First-principles data

When an O atom (bonded to 1 In and 2 Ga; 2.94 Å from the defect) at an O vacancy holding two H (charge +2; as one H on metal and a hydroxyl; the missing O was bonded to 2 In and 2 Zn; nearest metals In at 1.9 Å, In at 2.1 Å, Zn at 2.4 Å, Zn at 3.1 Å and Ga at 3.6 Å) in amorphous InGaZnO4 of low density (5.53 g/cm³) is calculated with DFT (r2SCAN) (remark: not checked against measurements; a learned potential made the glass; without the cell's charged background, about 0.2 eV higher per unit of positive charge; with the core hole its sign may differ), the O 1s XPS binding energy shift (initial-state approximation) referenced to the mean of all O sites in the defect-free film is 0.79 eV and the O 1s BE shift (initial state only, same atom, defective minus pristine) is 0.27 eV.